Simulation summary

Crystal	System	Functional	Remark	Result	experiment
cubic NiSi$_2$(110) on a cubic BaSnO$_3$(100) substrate	-	r²SCAN+rVV10	this method failed a lab check: work of separation	W$_{sep}$ 1.42 J/m2	-
TaB on Ga2AsP(001)	-	r²SCAN with HSE06 band edges	this method failed its lab check	Schottky barrier to the conduction band 0.95 eV; Schottky barrier to the valence band 0.86 eV	-
Pnma PdGe(011) on R-3 CrGeTe3(0001)	-	r²SCAN+rVV10	-	shortest interfacial contact distance 2.81 Å; interfacial dipole shift -0.01 eV	-
tetragonal AgInS$_2$(110)/tetragonal CuInSe$_2$(110) heterointerface, fit 2	-	r²SCAN+rVV10 with HSE06 band edges	not checked against measurements	VBO (AgInS$_2$ − CuInSe$_2$) -0.61 eV; CBO (AgInS$_2$ − CuInSe$_2$) 0.10 eV	-
orthorhombic Sr$_2$Sn(001) on a rhombohedral Ca$_2$PI(10$\bar{1}$1) substrate	-	r²SCAN+rVV10	-	W$_{sep}$ 0.76 J/m2; shortest interfacial contact distance 3.05 Å; interfacial dipole shift 0.04 eV	-
tetragonal KGa$_3$(112) on a tetragonal BaTiO$_3$(100) substrate	-	r²SCAN+rVV10	-	W$_{sep}$ 0.90 J/m2; shortest interfacial contact distance 1.93 Å; interfacial dipole shift -0.56 eV	-
cubic Al(111)/hexagonal CdSe(11$\bar{2}$0) contact	-	r²SCAN+rVV10 with HSE06 band edges	this method failed a lab check: a barrier's change between two metals on one substrate	Schottky barrier to the conduction band -0.10 eV; Schottky barrier to the valence band 1.56 eV	Al on CdSe: Schottky barrier for electrons = 0.36 eV (n-type)
4H-SiC–B$_{0.5}$Ga$_{0.5}$O$_{1.09}$N$_{0.27}$ interface	-	r²SCAN with hybrid band edges	a learned potential made the glass; this method failed a lab check: barrier for electrons	electron barrier height 0.531 eV	-
orthorhombic InPO$_4$(011)/orthorhombic CdP$_2$(100) heterointerface	-	r²SCAN+rVV10 with HSE06 band edges	-	VBO (InPO$_4$ − CdP$_2$) -2.28 eV; CBO (InPO$_4$ − CdP$_2$) 0.14 eV	-
orthorhombic AgCu$_2$PS$_4$(010)/monoclinic GdTaO$_4$(11$\bar{1}$) heterointerface	-	r²SCAN+rVV10 with HSE06 band edges	4f levels left out	VBO (AgCu$_2$PS$_4$ − GdTaO$_4$) 2.57 eV; CBO (AgCu$_2$PS$_4$ − GdTaO$_4$) -0.54 eV	-
NbSi2 on AlP(001)	-	r²SCAN	-	γ$_{int}$ 1.50 J/m2	-
Co(0001)/rutile-type GeO$_2$(101) interface	-	r²SCAN+rVV10	this method failed a lab check: a work of adhesion's change between two substrates	W$_{sep}$ 2.13 J/m2; work of adhesion (capped at twice the metal surface energy) 2.13 J/m2; wetting angle 99 degrees	-
S in place of Ge or Si at the interface of C49-TiSi2(010) on Si0.5Ge0.5(001)	1.62×10¹⁴ per cm²	r²SCAN	a nearly equal site gives another shift; a lone dopant may differ; an idealized interface; this method failed its lab check	energy of the interstitial configuration in the interior of the Si$_{0.5}$Ge$_{0.5}$ layer, measured from the primary interface site 3.36 eV; substitutional impurity energy on the germanium site in the bulk region of Si$_{0.5}$Ge$_{0.5}$, referenced to the principal interface site 3.15 eV; ΔE (replacing Ge in Si$_{0.5}$Ge$_{0.5}$ atomic layer 6, with respect to the main interface site) 3.08 eV; E(Si site, Si$_{0.5}$Ge$_{0.5}$ atomic layer 3) − E(main interface site) 2.05 eV; energy on the Si site in the first atomic layer of Si$_{0.5}$Ge$_{0.5}$ relative to the main interface site 1.34 eV; substitutional site energy on the Si site in the first atomic layer of C49-TiSi$_2$, relative to the main interface site 0.00 eV	-
Pnma YF3(010) on Fm-3m GeTe(100)	-	r²SCAN+rVV10 with HSE06 band edges	-	VBO (YF$_3$ − GeTe) -6.72 eV; CBO (YF$_3$ − GeTe) 3.32 eV	-
Cu in an interfacial interstitial site of the Ge-on-Si$_{0.25}$Ge$_{0.75}$(001) heterostructure	1.59 × 10¹⁴ atoms per square centimeter	r²SCAN	another sort of site lies lower; the alloy is an ordered stand-in	segregation energy from bulk Si$_{0.25}$Ge$_{0.75}$ 0.01 eV; segregation energy relative to bulk germanium -0.16 eV; E(solute in Ge) − E(solute in Si$_{0.25}$Ge$_{0.75}$) 0.18 eV	-
interface between crystalline NiRh and HfO$_2$, with 7 interfacial O atoms per nm²	-	r²SCAN with HSE06 band edges	a learned potential made the glass; doubtful	Schottky barrier to the valence band 2.162 eV	-
junction between ZnO and Zn$_{0.8125}$Mg$_{0.1875}$O, strained to In$_{0.25}$Al$_{0.75}$N (10$\bar{1}$0)	-	HSE06 + SOC	this method failed a lab check: barrier for holes	VBO (ZnO − Zn0.8125Mg0.1875O) 0.135 eV	-
Tm/ZnSe(110) metal-semiconductor junction	-	r²SCAN	-	γ$_{int}$ -3.63 J/m2	-
junction between Ga$_{0.4375}$Al$_{0.5625}$N and Al$_{0.875}$In$_{0.125}$N, strained to Al$_{0.5}$Ga$_{0.5}$N (10$\bar{1}$0)	-	HSE06 + SOC	this method failed a lab check: barrier for holes	VBO (Ga0.4375Al0.5625N − Al0.875In0.125N) 0.063 eV	-
trigonal Mg$_3$Sb$_2$(0001)/orthorhombic InSbS$_3$(001) heterointerface	-	r²SCAN+rVV10 with HSE06 band edges	-	VBO (Mg$_3$Sb$_2$ − InSbS$_3$) 2.17 eV; CBO (Mg$_3$Sb$_2$ − InSbS$_3$) 0.53 eV	-
CoSi/Si(100) metal-semiconductor junction, with Se segregated at the interface	-	r²SCAN with HSE06 band edges	this method failed its lab check	Schottky barrier to the conduction band 0.43 eV; Schottky barrier to the valence band 0.69 eV	-
SiGe–Al$_{0.9}$Y$_{0.1}$O$_{1.5}$ interface	-	r²SCAN with hybrid band edges	a learned potential made the glass; this method failed its lab check	electron barrier height 2.011 eV; hole barrier height 4.156 eV	-
Pb(111)/BaF$_2$(111) interface	-	r²SCAN+rVV10	-	interfacial spacing d 2.93 Å	-
cubic Au(111) on a SiC(110) [F$\bar{4}$3m] substrate	-	r²SCAN+rVV10	this method failed a lab check: work of separation	W$_{sep}$ 2.25 J/m2	-